Calculated properties

crystal  case  theory  remark  result
hydroxylated monoclinic HfO₂(1̄11) surface (2.3 terminal OH/nm², 2.3 bridging OH/nm²)  O atom (in C2CoNO3; bonded to N) of the adsorbed product of the step Co(CO)3(NO) → Co(CO)2(NO)* + CO, at a coverage of 0.76/nm²  PBEsol ΔSCF on r²SCAN+rVV10 geometries  its lab check passed, but had no case like this; the product may have lower forms; less sure, as electrons probably drifted into a level that the hole pulls down  binding energy Eb of the oxygen 1s level with respect to the vacuum level of the surface without adsorbates (calibrated to one measured line) 538.48 eV; O 1s core-level shift with respect to the substrate line 3.13 eV
α-cristobalite SiO2(101) with 4.9 single silanols per nm²  surface O atom (bonded to Si, and to Ni of the adsorbate; 0.2 Å below the adsorbate-free surface's top heavy atom) beside the adsorbed product of the step O-H* + Ni(acac)2 → O-Ni(acac)* + Hacac, coverage 0.61 per nm²  r²SCAN ΔSCF on r²SCAN+rVV10 geometries  its lab check passed, but had no case like this; the product may have lower forms  binding energy Eb of the oxygen 1s level with respect to the vacuum level of the surface without adsorbates (calibrated to one measured line) 535.94 eV; O 1s core-level shift with respect to the substrate line -2.04 eV; initial-state contribution to the O 1s core-level shift relative to the substrate peak -1.35 eV; final-state (screening) contribution to the O 1s binding energy shift from the substrate line -0.69 eV